Relaxed structures from a DFT study of Mg on Si's site at the perfect screw dislocation in Si (Fd-3m)

They can include metastable forms and reference structures, such as a clean host or a free molecule. Learned potentials proposed many of the starting structures, and made any amorphous part.

The defect in the dipole's cell (MgSi575, charge -2), relaxed in r2SCAN:
576
Lattice="20.3435 -18.8596 1.9249 19.8426 18.8596 -1.9245 0 0 15.3992" pbc="T T T"
Si 28.891 9.807 -0.952
Si 13.281 8.971 -0.699
Si 26.657 9.061 -0.732
Si 13.278 6.615 -0.631
Si 15.501 9.778 -0.556
Si 24.411 13.009 -0.573
Si 17.761 5.876 -0.463
Si 24.443 5.917 -0.529
Si 19.98 6.682 -0.451
Si 19.972 9.039 -0.494
Si 22.195 9.842 -0.534
Si 15.499 12.137 -0.526
Si 22.188 12.201 -0.484
Si 17.719 12.937 -0.446
Si 17.789 3.522 -0.323
Si 17.696 15.293 -0.316
Si 19.909 16.105 -0.291
Si 13.566 -0.455 0.048
Si 15.73 0.362 -0.032
Si 32.403 0.401 0.023
Si 39.048 0.384 0.007
Si 19.845 18.458 -0.046
Si 5.595 0.442 0.082
Si 24.653 -3.502 0.393
Si 13.502 -2.814 0.359
Si 5.487 2.786 0.358
Si 34.549 3.516 0.41
Si 26.875 -2.696 0.529
Si 28.763 0.565 0.513
Si 11.317 -3.705 0.645
Si 32.359 2.703 0.561
Si 7.718 3.51 0.607
Si 11.306 -6.025 0.72
Si 7.711 5.885 0.701
Si 29.144 -6.656 0.823
Si 30.017 6.658 0.848
Si 30.021 9.017 0.923
Si 9.054 -6.693 1.046
Si 9.925 6.657 1.046
Si 9.926 9.021 0.963
Si 31.365 -5.89 1.182
Si 31.343 -3.523 1.236
Si 27.762 5.997 1.182
Si 12.166 9.757 1.189
Si 25.546 9.848 1.238
Si 12.202 2.678 1.347
Si 27.762 3.674 1.256
Si 14.408 5.843 1.339
Si 25.544 12.212 1.301
Si 6.764 -2.667 1.379
Si 16.631 6.646 1.436
Si 23.323 6.702 1.403
Si 16.624 9.003 1.384
Si 23.318 9.06 1.373
Si 18.846 9.806 1.43
Si 14.38 12.919 1.39
Si 4.544 -3.488 1.501
Si 33.574 -2.783 1.522
Si 25.576 2.781 1.534
Si 14.424 3.486 1.488
Si 21.102 5.901 1.48
Si 18.838 12.162 1.472
Si 21.057 12.967 1.464
Si 10.284 -0.552 1.603
Si 18.912 2.735 1.635
Si 21.125 3.544 1.612
Si 21.029 15.322 1.604
Si 33.533 -0.434 1.846
Si 25.483 0.421 1.835
Si 16.778 -0.434 1.95
Si 23.318 -0.383 1.926
Si 2.194 0.417 1.906
Si 12.402 0.353 1.882
Si 18.983 0.384 1.897
Si 35.738 0.359 1.946
Si 6.677 -0.341 2.027
Si 19.156 -16.123 2.182
Si 21.367 -15.306 2.202
Si 21.28 -3.537 2.207
Si 16.83 -2.786 2.183
Si 21.348 -12.95 2.332
Si 19.092 -6.694 2.338
Si 21.308 -5.89 2.347
Si 14.618 -3.592 2.289
Si 23.489 -2.723 2.25
Si 35.668 2.708 2.275
Si 4.361 3.576 2.284
Si 16.898 -12.2 2.375
Si 23.566 -12.146 2.407
Si 16.885 -9.848 2.425
Si 23.568 -9.787 2.438
Si 19.103 -9.048 2.381
Si 14.63 -5.947 2.42
Si 14.683 -12.996 2.473
Si 25.794 -6.621 2.507
Si 10.153 -2.775 2.512
Si 12.412 -9.096 2.625
Si 25.787 -8.977 2.574
Si 12.415 -6.747 2.632
Si 28.045 -3.482 2.567
Si 31.165 3.51 2.577
Si 28.031 -5.852 2.693
Si 8.813 2.866 2.654
Si 31.152 5.863 2.711
Si 8.71 0.56 2.931
Si 28.75 0.621 2.924
Si 28.892 9.824 2.903
Si 7.934 -5.87 3.037
Si 11.059 5.849 3.038
Si 32.513 -6.755 3.096
Si 28.912 2.924 3.126
Si 26.657 9.08 3.146
Si 7.945 -3.501 3.156
Si 30.258 -2.755 3.189
Si 11.061 3.484 3.18
Si 13.287 6.626 3.227
Si 26.65 6.729 3.154
Si 13.282 8.984 3.157
Si 24.434 5.927 3.328
Si 15.505 9.781 3.294
Si 22.192 9.837 3.312
Si 15.5 12.138 3.324
Si 24.409 12.997 3.266
Si 34.706 -3.581 3.436
Si 24.45 3.57 3.447
Si 17.754 5.869 3.385
Si 19.975 6.675 3.395
Si 19.969 9.032 3.353
Si 22.187 12.194 3.363
Si 17.72 12.94 3.406
Si 3.395 -2.718 3.483
Si 15.562 2.696 3.471
Si 17.777 3.512 3.523
Si 17.696 15.296 3.538
Si 36.924 -2.783 3.553
Si 22.236 2.768 3.561
Si 19.909 16.106 3.565
Si 26.723 -0.329 3.737
Si 3.243 -0.377 3.82
Si 36.906 -0.429 3.807
Si 15.603 0.354 3.826
Si 22.26 0.418 3.827
Si 19.853 18.457 3.837
Si 13.378 -0.461 3.93
Si 20.079 -0.403 3.857
Si 5.408 0.436 3.898
Si 32.509 0.363 3.87
Si 39.103 0.385 3.85
Si 22.495 -16.093 4.101
Si 18.038 -15.343 4.145
Si 17.948 -3.569 4.125
Si 20.157 -2.754 4.101
Si 30.382 -0.539 4.137
Si 24.637 -3.482 4.237
Si 13.489 -2.805 4.208
Si 5.474 2.795 4.208
Si 18.013 -12.985 4.279
Si 24.689 -12.929 4.334
Si 20.231 -12.177 4.269
Si 20.224 -9.82 4.308
Si 22.445 -9.014 4.349
Si 15.755 -6.726 4.334
Si 22.44 -6.655 4.297
Si 17.972 -5.923 4.256
Si 26.857 -2.661 4.35
Si 34.526 3.489 4.258
Si 13.543 -12.233 4.442
Si 15.759 -9.081 4.367
Si 24.662 -5.845 4.389
Si 32.304 2.686 4.403
Si 26.911 -12.147 4.504
Si 13.54 -9.884 4.507
Si 26.913 -9.791 4.514
Si 11.257 -3.529 4.459
Si 7.658 3.686 4.493
Si 11.264 -5.904 4.556
Si 7.67 6.004 4.566
Si 29.149 -6.679 4.68
Si 30.014 6.661 4.698
Si 29.142 -9.038 4.759
Si 9.93 9.025 4.814
Si 30.017 9.02 4.773
Si 9.049 -6.673 4.904
Si 9.923 6.668 4.89
Si 31.404 -6.013 5
Si 27.785 5.924 5.04
Si 31.409 -3.689 5.061
Si 27.789 3.566 5.131
Si 12.164 9.768 5.053
Si 25.529 9.877 5.092
Si 6.772 -2.698 5.2
Si 12.212 2.648 5.226
Si 14.411 5.824 5.19
Si 16.626 9.001 5.235
Si 23.311 9.066 5.224
Si 25.529 12.228 5.158
Si 14.384 12.913 5.245
Si 4.55 -3.505 5.339
Si 14.434 3.464 5.345
Si 21.092 5.906 5.332
Si 16.631 6.64 5.288
Si 23.311 6.708 5.255
Si 18.849 9.804 5.28
Si 18.843 12.162 5.322
Si 21.064 12.97 5.314
Si 33.597 -2.807 5.374
Si 25.568 2.793 5.38
Si 8.69 0.531 5.452
Si 18.901 2.737 5.484
Si 21.113 3.551 5.462
Si 21.038 15.327 5.454
Si 6.571 -0.373 5.733
Si 33.655 -0.447 5.71
Si 18.953 0.385 5.731
Si 25.628 0.441 5.657
Si 16.767 -0.435 5.759
Si 23.418 -0.369 5.757
Si 2.211 0.415 5.81
Si 35.829 0.359 5.777
Si 12.3 0.323 5.878
Si 19.172 -16.123 6.031
Si 16.822 -2.785 6.026
Si 21.382 -15.313 6.051
Si 14.612 -3.595 6.136
Si 21.284 -3.53 6.06
Si 23.497 -2.713 6.106
Si 35.677 2.7 6.115
Si 4.361 3.575 6.141
Si 21.358 -12.956 6.182
Si 16.885 -12.212 6.228
Si 19.1 -9.05 6.233
Si 19.092 -6.694 6.191
Si 21.311 -5.886 6.199
Si 14.663 -13.014 6.33
Si 23.575 -12.152 6.257
Si 16.879 -9.855 6.277
Si 23.568 -9.796 6.287
Si 14.629 -5.949 6.262
Si 12.406 -9.087 6.45
Si 25.794 -9.013 6.418
Si 12.407 -6.731 6.436
Si 25.787 -6.65 6.351
Si 28.005 -3.5 6.391
Si 8.821 2.754 6.36
Si 31.124 3.48 6.441
Si 28.013 -5.867 6.535
Si 10.163 -2.884 6.506
Si 30.356 -0.578 6.644
Si 31.133 5.848 6.56
Si 10.266 -0.578 6.782
Si 28.889 9.817 6.752
Si 7.917 -5.865 6.897
Si 30.256 -2.89 6.908
Si 11.042 5.846 6.882
Si 32.509 -6.742 6.979
Si 7.915 -3.5 7.035
Si 28.895 2.79 7.044
Si 11.029 3.479 7.003
Si 26.643 6.742 6.969
Si 13.286 8.959 6.999
Si 26.65 9.085 6.976
Si 13.281 6.606 7.067
Si 15.503 9.775 7.145
Si 24.412 13.009 7.131
Si 17.761 5.877 7.239
Si 24.432 5.931 7.171
Si 19.972 9.039 7.208
Si 22.195 9.843 7.167
Si 15.499 12.135 7.179
Si 22.188 12.202 7.219
Si 34.712 -3.592 7.298
Si 3.414 -2.722 7.328
Si 15.579 2.704 7.334
Si 24.444 3.577 7.299
Si 19.98 6.683 7.252
Si 17.72 12.934 7.255
Si 36.923 -2.785 7.41
Si 22.232 2.769 7.404
Si 17.789 3.522 7.381
Si 17.695 15.29 7.391
Si 19.908 16.104 7.412
Si 32.388 0.312 7.589
Si 22.265 0.415 7.639
Si 3.377 -0.378 7.685
Si 20.065 -0.402 7.687
Si 26.621 -0.375 7.672
Si 36.886 -0.434 7.683
Si 15.731 0.363 7.675
Si 39.073 0.385 7.708
Si 19.848 18.457 7.662
Si 13.566 -0.453 7.752
Si 5.599 0.44 7.783
Si 20.151 -2.753 7.949
Si 28.73 0.564 7.875
Si 22.494 -16.091 7.964
Si 18.044 -15.341 7.989
Si 17.941 -3.565 7.972
Si 18.015 -12.986 8.126
Si 20.232 -12.18 8.114
Si 22.437 -6.663 8.146
Si 17.963 -5.922 8.106
Si 24.637 -3.502 8.086
Si 13.502 -2.812 8.061
Si 5.487 2.785 8.058
Si 34.521 3.462 8.096
Si 24.692 -12.929 8.194
Si 20.224 -9.824 8.156
Si 15.751 -9.084 8.217
Si 22.444 -9.019 8.197
Si 15.745 -6.727 8.184
Si 24.658 -5.861 8.236
Si 26.856 -2.697 8.221
Si 32.298 2.641 8.225
Si 13.523 -12.232 8.293
Si 11.317 -3.702 8.347
Si 7.718 3.509 8.307
Si 26.906 -12.129 8.402
Si 13.523 -9.868 8.353
Si 26.909 -9.779 8.392
Si 11.306 -6.02 8.422
Si 7.711 5.884 8.4
Si 29.145 -6.674 8.527
Si 29.145 -9.035 8.61
Si 30.015 6.664 8.553
Si 30.021 9.023 8.625
Si 9.054 -6.686 8.749
Si 9.925 6.655 8.745
Si 9.925 9.018 8.665
Si 31.373 -5.933 8.855
Si 31.363 -3.575 8.927
Si 27.754 3.687 8.945
Si 27.76 6.005 8.872
Si 12.166 9.751 8.88
Si 25.545 9.852 8.95
Si 12.202 2.679 9.049
Si 14.407 5.846 9.043
Si 25.543 12.215 9.008
Si 6.763 -2.666 9.081
Si 16.63 6.647 9.138
Si 23.323 6.707 9.11
Si 16.623 9.004 9.087
Si 23.317 9.064 9.077
Si 18.845 9.807 9.132
Si 14.374 12.92 9.091
Si 4.544 -3.488 9.204
Si 33.583 -2.81 9.222
Si 25.566 2.794 9.223
Si 14.423 3.488 9.191
Si 21.103 5.903 9.185
Si 18.836 12.163 9.175
Si 21.055 12.967 9.167
Si 10.283 -0.55 9.305
Si 18.915 2.736 9.34
Si 21.127 3.547 9.32
Si 21.026 15.322 9.307
Si 33.5 -0.464 9.523
Si 25.492 0.436 9.532
Si 23.328 -0.38 9.612
Si 35.718 0.349 9.608
Si 2.196 0.415 9.61
Si 12.401 0.355 9.585
Si 18.985 0.385 9.611
Si 16.78 -0.432 9.659
Si 6.677 -0.341 9.73
Si 19.162 -16.123 9.883
Si 21.371 -15.307 9.903
Si 21.28 -3.538 9.907
Si 16.831 -2.786 9.887
Si 21.349 -12.952 10.033
Si 19.088 -6.702 10.037
Si 21.305 -5.894 10.046
Si 14.619 -3.591 9.991
Si 23.491 -2.722 9.953
Si 35.656 2.693 9.97
Si 4.361 3.574 9.984
Si 16.879 -12.225 10.075
Si 23.566 -12.148 10.107
Si 16.874 -9.866 10.125
Si 23.565 -9.791 10.138
Si 19.095 -9.059 10.081
Si 14.631 -5.946 10.121
Si 14.655 -13.033 10.168
Si 25.789 -6.631 10.206
Si 10.153 -2.773 10.214
Si 12.413 -9.094 10.326
Si 25.784 -8.984 10.273
Si 12.416 -6.745 10.333
Si 28.035 -3.502 10.256
Si 28.788 0.564 10.328
Si 31.155 3.47 10.274
Si 28.023 -5.866 10.389
Si 8.812 2.868 10.355
Si 31.152 5.836 10.403
Si 8.709 0.562 10.633
Si 28.895 9.821 10.607
Si 7.934 -5.868 10.741
Si 11.057 5.853 10.74
Si 32.511 -6.764 10.792
Si 30.257 -2.81 10.833
Si 28.909 2.843 10.774
Si 7.946 -3.499 10.858
Si 11.059 3.487 10.881
Si 13.282 6.637 10.928
Si 26.668 6.707 10.866
Si 13.276 8.999 10.862
Si 26.664 9.066 10.85
Si 24.443 5.926 11.03
Si 15.502 9.785 10.995
Si 22.191 9.837 11.016
Si 15.492 12.141 11.028
Si 24.407 12.999 10.97
Si 17.755 5.87 11.087
Si 19.976 6.677 11.098
Si 19.969 9.033 11.055
Si 22.186 12.194 11.065
Si 17.713 12.942 11.106
Si 34.689 -3.58 11.162
Si 3.393 -2.718 11.186
Si 15.563 2.698 11.174
Si 17.779 3.513 11.226
Si 24.466 3.571 11.157
Si 17.686 15.299 11.241
Si 36.91 -2.785 11.255
Si 22.253 2.765 11.264
Si 19.9 16.107 11.265
Si 26.8 -0.334 11.375
Si 3.241 -0.377 11.524
Si 36.861 -0.433 11.503
Si 32.461 0.318 11.542
Si 15.603 0.355 11.53
Si 22.305 0.415 11.539
Si 39.071 0.38 11.542
Si 19.83 18.458 11.533
Si 30.323 -0.586 11.557
Si 13.378 -0.46 11.632
Si 20.11 -0.401 11.562
Si 5.406 0.437 11.601
Si 22.494 -16.095 11.803
Si 18.029 -15.351 11.84
Si 17.954 -3.57 11.826
Si 20.166 -2.754 11.804
Si 24.656 -3.481 11.934
Si 13.489 -2.805 11.909
Si 5.473 2.796 11.91
Si 18.006 -12.993 11.978
Si 24.688 -12.932 12.034
Si 20.225 -12.182 11.967
Si 20.221 -9.824 12.007
Si 22.443 -9.017 12.048
Si 15.756 -6.73 12.033
Si 22.44 -6.656 11.994
Si 17.973 -5.926 11.956
Si 34.511 3.467 11.955
Si 13.538 -12.25 12.14
Si 15.756 -9.087 12.066
Si 24.662 -5.847 12.087
Si 26.88 -2.662 12.052
Si 32.293 2.644 12.102
Si 26.911 -12.148 12.203
Si 13.538 -9.896 12.204
Si 26.911 -9.794 12.215
Si 11.258 -3.529 12.16
Si 7.657 3.688 12.194
Si 11.265 -5.905 12.257
Si 7.67 6.007 12.267
Si 29.147 -6.678 12.383
Si 30.026 6.637 12.398
Si 29.14 -9.036 12.458
Si 9.928 9.034 12.516
Si 30.021 9.003 12.47
Si 9.051 -6.675 12.605
Si 9.922 6.675 12.592
Si 31.404 -6.008 12.686
Si 27.814 5.859 12.738
Si 31.377 -3.694 12.771
Si 27.833 3.478 12.846
Si 12.157 9.792 12.759
Si 25.532 9.867 12.792
Si 6.771 -2.697 12.901
Si 12.211 2.649 12.925
Si 14.407 5.832 12.89
Si 16.624 9.003 12.935
Si 23.314 9.061 12.925
Si 25.531 12.222 12.857
Si 14.375 12.924 12.947
Si 4.55 -3.503 13.041
Si 14.431 3.47 13.044
Si 21.098 5.904 13.031
Si 16.629 6.643 12.987
Si 23.318 6.704 12.958
Si 18.847 9.807 12.979
Si 18.84 12.165 13.02
Si 21.061 12.971 13.013
Si 33.556 -2.792 13.089
Si 25.594 2.776 13.082
Si 8.69 0.532 13.154
Si 18.909 2.736 13.183
Si 21.123 3.549 13.163
Si 21.037 15.328 13.151
Si 6.571 -0.372 13.434
Si 18.968 0.384 13.429
Si 25.743 0.434 13.355
Si 16.778 -0.436 13.456
Si 23.502 -0.373 13.461
Si 33.568 -0.428 13.458
Si 2.194 0.415 13.508
Si 35.764 0.351 13.475
Si 12.298 0.324 13.576
Si 19.16 -16.129 13.729
Si 21.371 -15.319 13.748
Si 16.824 -2.787 13.725
Si 14.614 -3.597 13.835
Si 21.3 -3.527 13.76
Si 23.52 -2.718 13.809
Si 35.662 2.698 13.822
Si 4.357 3.575 13.84
Si 21.351 -12.964 13.88
Si 16.878 -12.221 13.927
Si 19.098 -9.053 13.933
Si 19.095 -6.695 13.891
Si 21.316 -5.885 13.898
Si 14.657 -13.032 14.028
Si 23.568 -12.161 13.955
Si 16.876 -9.861 13.977
Si 23.56 -9.807 13.987
Si 25.776 -6.672 14.048
Si 14.63 -5.951 13.961
Si 12.407 -9.096 14.148
Si 25.783 -9.028 14.118
Si 12.408 -6.738 14.133
Si 28.008 -3.53 14.098
Si 8.821 2.756 14.06
Si 27.988 -5.878 14.23
Si 10.163 -2.884 14.205
Mg 30.292 -0.441 14.154
Si 31.135 3.441 14.161
Si 31.137 5.818 14.262
Si 10.265 -0.578 14.481
Si 7.918 -5.867 14.597
Si 30.225 -2.93 14.612
Si 11.041 5.849 14.581
Si 32.493 -6.712 14.688
Si 7.916 -3.501 14.734
Si 11.028 3.481 14.702
Si 26.661 6.711 14.661
Si 28.923 2.723 14.812
Si 34.694 -3.581 14.997
Si 3.412 -2.719 15.026
Si 15.579 2.703 15.029
Si 24.461 3.561 15.001
Si 36.908 -2.781 15.11
Si 22.245 2.762 15.103
Si 22.299 0.408 15.328
Si 3.371 -0.375 15.381
Si 20.087 -0.403 15.379
Si 26.705 -0.365 15.428
Si 36.853 -0.429 15.38
Si 20.158 -2.753 15.646
Si 22.488 -16.091 15.662
Si 18.03 -15.346 15.687
Si 17.946 -3.565 15.67
Si 18.013 -12.989 15.825
Si 20.23 -12.182 15.812
Si 22.44 -6.662 15.847
Si 17.966 -5.922 15.804
Si 24.69 -12.929 15.893
Si 20.223 -9.825 15.855
Si 15.75 -9.086 15.916
Si 22.443 -9.02 15.896
Si 15.746 -6.728 15.883
Si 24.661 -5.862 15.933
Si 13.524 -12.243 15.995
Si 26.905 -12.126 16.103
Si 13.522 -9.877 16.051
Si 26.91 -9.775 16.093
Si 29.145 -9.021 16.312
